Calculated properties

With optB88-vdW//rev-vdW-DF2, we obtain for CH2NCH(ads) → CH2N(ads) + CH(ads) on TaSi2(10-12) with Si termination (remark: the same calculation in rev-vdW-DF2 missed its lab check; the surface itself rearranges; the barrier may be far too high, as the path may not begin at the reactant's lowest pose) an activation barrier from the adsorbed reactant of 1.01 eV.
With r2SCAN+rVV10, we obtain for a cluster of 6 Mo atoms on TiN(111) where the next N layer is replaced in full by NH (lowest heaped or upright form) (remark: an idealized termination) a shortest Mo-Mo distance within the cluster of 2.25 Å, a shortest distance to a surface N atom of 2.07 Å, a net Bader charge on the cluster of 2.11 e, a net Hirshfeld spin moment on the cluster of 0.1 μB and an adhesion energy against the free cluster frozen in this shape (positive if bound) of 7.94 eV.
With a collision-limit estimate on r2SCAN-D4//PBE0-D3(BJ) with Lindemann falloff, we obtain for the gas-phase reaction Rh(Me-amd)(CO)2 → Rh(Me-amd)(CO) + CO (Me-amd: N,N'-dimethylacetamidinate) (remark: not checked against measurements) a log10 of an upper bound on the rate constant in s⁻¹ (300 °C, in 100 Pa of N2) of -4.0.
With ωB97M-V/SMD//B3LYP-D4, we obtain for the aqueous cleavage of the Si-O bond of SiF3-OAs(OH)2 (a cluster model of arsenic-doped oxide) by acid hydrolysis with H3O⁺ (3 further explicit waters, etchant at 1 mol/L, associative path) (remark: this method missed its lab check; probably too high, as the hydronium must stay beside the bond) an electronic energy of the third intermediate relative to the separated reactants (adduct) of -32.6 kJ/mol, an electronic energy of the fourth transition state relative to the separated reactants (Si-O breaks) of -24.3 kJ/mol and an electronic energy of the product complex relative to the separated reactants of -29.9 kJ/mol.
Calculations on S⁺ fragment ion production via e⁻ + MoOS2 → MoOS + S⁺ + 2e⁻ in the gas phase with ωB97M-V//ωB97X-D3(BJ) (remark: not checked against measurements) yield a thermochemical threshold energy at 0 K of 14.35 eV.
With r2SCAN+rVV10, we obtain for an unsupported (210) thin film of brookite-phase TiO2 with 5 cation layers (indexed on a 9.2 × 5.4 × 5.1 Å cell, bare) (remark: not checked against measurements) an effective coordination number in cation layer 1 (counted from the surface, mean of both faces) of 5.1, an effective coordination number in cation layer 2 (counted from the surface, mean of both faces) of 5.8 and an effective coordination number in cation layer 3 (counted from the surface, mean of both faces) of 5.9.
With HSE06-D3//r2SCAN+rVV10, we obtain for RuO4 adsorbate on non-crystalline HfO2 with an areal density of 6.7 OH groups per nm² (coverage 0.84 per nm², intact) (remark: not checked against measurements; the gap nearly closes, so it's sensitive to the cell and method; one small patch, and a learned potential made the glass) an adsorption energy (negative if bound) of -0.76 eV.
Calculations on an O atom (bonded to 2 In and 2 Zn at 1.95 to 2.30 Å) in amorphous In-Ga-Zn oxide (In:Ga:Zn = 2:1:1) (defect-free, quenched sample 4) with r2SCAN meta-GGA (remark: such values missed their lab check; a learned potential made the glass) yield a quadrupole coupling C_Q of ¹⁷O of 2.37 MHz and a field-gradient asymmetry η of 0.48.
With a mean-field microkinetic model on r2SCAN+rVV10//rev-vdW-DF2 (worse than guessing on published processes), we obtain for Rh growth on Rh(111) by thermal ALD, half-cycle A: RhCl3, half-cycle B: B2H6 (doses: 10 Pa for 2 s then 100 Pa for 10 s, with 5 s purges) (remark: this model missed its lab check; saturation is unsure, as dense layers rebuild the surface; the slab's lower magnetic state isn't used; self-limited growth) a net Rh growth per cycle (300 °C) of 27 atoms/nm² and a net Rh growth per cycle (400 °C) of 30 atoms/nm².
Calculations on the etch step *WOF + *F → WOF2(g) (the W is an adatom, and takes F from the terrace) on W(110) + 3.5 F nm⁻² (terrace) (1.13 nm² cell) with r2SCAN+rVV10 yield a zero-point correction to the activation barrier of -0.01 eV.
With r2SCAN-D4/SMD//B3LYP-D4, we obtain for the aqueous cleavage of the Ti-O bond of Ti(OH)2F-OTi(OH)3 (a cluster model of TiO2) by OH⁻ (3 further explicit waters, etchant at 1 mol/L, hydrolysis) (remark: this method missed its lab check; the change with temperature is unreliable; the metal has fewer neighbors than in many solids, so may react far more easily than its film; the metal may hold too few waters; ωB97M-V's barriers on metals are below measured ones; forms with a further bridge, which can be much lower, were left out) a log10 of the Eyring rate per bond in s⁻¹ (80 °C, 1 mol/L of etchant) of 6.4.
With rev-vdW-DF2, we obtain for one Mg atom filling a single Si vacancy 4.9 Å beneath the Ni/Si-terminated (111) facet of NiSi (axes b < a < c) a height of Mg above the clean surface's top atoms of -4.79 Å, a displacement of Mg from the lattice site of 0.19 Å, a distance from Mg to the nearest Ni of 2.46 Å, a distance from Mg to the nearest Si of 2.73 Å, a Bader charge of Mg of 1.49 e and a largest displacement of a host atom of 0.31 Å.